Computed values

Crystal  System  Theory  Remark  Result
4-atom Zn cluster on CH3-covered Si(111) with full coverage of one CH3 on each top-layer Si atom  putative global minimum, unreacted with the surface  HSE06+D3(BJ)//r²SCAN+rVV10  the same calculation in r2SCAN+rVV10 missed its lab check  cluster binding energy per atom vs. separated adatoms on the surface (positive = bound) 0.14 eV; cluster binding energy per atom with respect to atoms in vacuum (> 0 if bound) 0.34 eV; reaction energy for dissociation into adsorbed fragments of 2 and 2 atoms 0.40 eV
3-atom aluminum nucleus on the surface of monolayer MoTe2  putative global minimum, unreacted with the surface  rev-vdW-DF2  the same calculation in r2SCAN+rVV10 missed its lab check  cluster binding energy per atom vs. separated adatoms on the surface (positive = bound) 0.42 eV; E_(N−1) + E_1 − E_N (adsorbed clusters and isolated adatom) 0.81 eV; ΔE per atom relative to bulk metal 1.60 eV; cluster binding energy per atom with respect to atoms in vacuum (> 0 if bound) 1.75 eV
a 4-atom Zn cluster on TiN(111), with a full layer of NH in the places of the next N  lowest form found, unreacted with the surface  DFT (PBEsol)  the same calculation in r2SCAN+rVV10 missed its lab check; an idealized termination  cluster binding energy per atom vs. separated adatoms on the surface (positive = bound) 0.42 eV; ΔE per atom relative to bulk metal 1.03 eV; cluster binding energy per atom with respect to atoms in vacuum (> 0 if bound) 0.55 eV
cluster of 2 Mg atoms on a 1L h-BN sheet  putative global minimum, unreacted with the surface  rev-vdW-DF2  the same calculation in r2SCAN+rVV10 missed its lab check  cluster binding energy per atom vs. separated adatoms on the surface (positive = bound) 0.03 eV; E_(N−1) + E_1 − E_N (adsorbed clusters and isolated adatom) 0.06 eV; ΔE per atom relative to bulk metal 1.19 eV; cluster binding energy per atom with respect to atoms in vacuum (> 0 if bound) 0.18 eV
Ti_2 on bare CoSi2(111) terminated by a Si-Co-Si trilayer  putative global minimum, unreacted with the surface  RPBE  the same calculation in r2SCAN+rVV10 missed its lab check  cluster binding energy per atom vs. separated adatoms on the surface (positive = bound) -0.95 eV; E_(N−1) + E_1 − E_N (adsorbed clusters and isolated adatom) -1.90 eV; ΔE per atom relative to bulk metal -0.24 eV; cluster binding energy per atom with respect to atoms in vacuum (> 0 if bound) 5.06 eV
molybdenum cluster (n = 4) on a bare monoclinic-phase ZrO2(-111) substrate  putative global minimum, unreacted with the surface  r²SCAN+rVV10  this method missed its lab check; rests on an intact structure that is metastable against reacting with the surface  cluster binding energy per atom vs. separated adatoms on the surface (positive = bound) 2.17 eV; E_(N−1) + E_1 − E_N (adsorbed clusters and isolated adatom) 3.20 eV
Mg_4/θ-TaN(0001):NH (1 ML, on the next N sites)  putative global minimum, unreacted with the surface  RPBE  the same calculation in r2SCAN+rVV10 missed its lab check; rests on an intact structure that is metastable against reacting with the surface; an idealized termination  cluster binding energy per atom vs. separated adatoms on the surface (positive = bound) -0.20 eV; E_(N−1) + E_1 − E_N (adsorbed clusters and isolated adatom) -0.31 eV; ΔE per atom relative to bulk metal 0.49 eV; cluster binding energy per atom with respect to atoms in vacuum (> 0 if bound) 0.85 eV; reaction energy for dissociation into adsorbed fragments of 2 and 2 atoms -0.58 eV
adsorbed Pd3 cluster on otherwise adsorbate-free wurtzite ZnO(10-10)  putative global minimum, unreacted with the surface  rev-vdW-DF2  the same calculation in r2SCAN+rVV10 missed its lab check  cluster binding energy per atom vs. separated adatoms on the surface (positive = bound) 0.57 eV; E_(N−1) + E_1 − E_N (adsorbed clusters and isolated adatom) 1.22 eV; ΔE per atom relative to bulk metal 1.49 eV; cluster binding energy per atom with respect to atoms in vacuum (> 0 if bound) 2.53 eV
Ni_4 cluster on α-cristobalite SiO2(101) (2.4 OSiMe3/nm², 2.4 OH/nm²)  putative global minimum, unreacted with the surface  HSE06+D3(BJ)//r²SCAN+rVV10  the same calculation in r2SCAN+rVV10 missed its lab check; may include a change of the surface itself; an atom lies within the surface; rests on an intact structure that is metastable against reacting with the surface  cluster binding energy per atom vs. separated adatoms on the surface (positive = bound) 0.92 eV; cluster binding energy per atom with respect to atoms in vacuum (> 0 if bound) 1.80 eV; reaction energy for dissociation into adsorbed fragments of 2 and 2 atoms 1.25 eV
Fe_4 cluster adsorbed on a freestanding MoS2 monolayer with a top-side S vacancy concentration of 1/16  putative global minimum, unreacted with the surface  DFT (PBEsol)  the same calculation in r2SCAN+rVV10 missed its lab check; each separated part has a vacancy of its own; rests on an intact structure that is metastable against reacting with the surface  cluster binding energy per atom vs. separated adatoms on the surface (positive = bound) -0.06 eV; E_(N−1) + E_1 − E_N (adsorbed clusters and isolated adatom) -0.26 eV; reaction energy for dissociation into adsorbed fragments of 2 and 2 atoms 0.51 eV
Fe2 adsorbed on single-layer 1T-HfS2  putative global minimum, unreacted with the surface  HSE06+D3(BJ)//r²SCAN+rVV10  the same calculation in r2SCAN+rVV10 missed its lab check; rests on an intact structure that is metastable against reacting with the surface  cluster binding energy per atom vs. separated adatoms on the surface (positive = bound) -0.40 eV; E_(N−1) + E_1 − E_N (adsorbed clusters and isolated adatom) -0.81 eV; cluster binding energy per atom with respect to atoms in vacuum (> 0 if bound) 2.23 eV
molybdenum cluster (n = 5) on a bare monoclinic-phase WO3(001) substrate  putative global minimum, unreacted with the surface  r²SCAN+rVV10  this method missed its lab check; an atom lies within the surface; includes the cost of raising sunken adatoms to the surface; rests on an intact structure that is metastable against reacting with the surface  cluster binding energy per atom vs. separated adatoms on the surface (positive = bound) -0.32 eV
a 2-atom Zn cluster on bare C54-TiSi2(001)  lowest form found, including any reaction with the surface  r²SCAN+rVV10  this method missed its lab check; may include a change of the surface itself; it reacts with the surface, and a lower structure may well be missing; the thin slab distorts; the surface is metastable, as it has a lower form  cluster binding energy per atom vs. separated adatoms on the surface (positive = bound) -0.24 eV
Mg_5 cluster on Ru(0001) with a 1/4 ML (2×2) O overlayer in hcp hollow sites  putative global minimum, unreacted with the surface  DFT (PBEsol)  the same calculation in r2SCAN+rVV10 missed its lab check; a much lower form may have been missed; a larger cell may hold a lower, longer shape; rests on an intact structure that is metastable against reacting with the surface  cluster binding energy per atom vs. separated adatoms on the surface (positive = bound) -0.06 eV; E_(N−1) + E_1 − E_N (adsorbed clusters and isolated adatom) -0.09 eV; ΔE per atom relative to bulk metal -0.59 eV; cluster binding energy per atom with respect to atoms in vacuum (> 0 if bound) 2.30 eV; reaction energy for dissociation into adsorbed fragments of 3 and 2 atoms -0.23 eV
a 3-atom Zn cluster on bare β-Si3N4(0001)  lowest form found, unreacted with the surface  r²SCAN+rVV10  this method missed its lab check; the intact adatom is only metastable; the surface is metastable, as it has a lower form  cluster binding energy per atom vs. separated adatoms on the surface (positive = bound) 0.44 eV; E_(N−1) + E_1 − E_N (adsorbed clusters and isolated adatom) 1.43 eV
a 2-atom Ni cluster on bare TaC(100)  lowest form found, unreacted with the surface  RPBE  the same calculation in r2SCAN+rVV10 missed its lab check  cluster binding energy per atom vs. separated adatoms on the surface (positive = bound) 0.46 eV; E_(N−1) + E_1 − E_N (adsorbed clusters and isolated adatom) 0.92 eV; ΔE per atom relative to bulk metal 0.68 eV; cluster binding energy per atom with respect to atoms in vacuum (> 0 if bound) 3.45 eV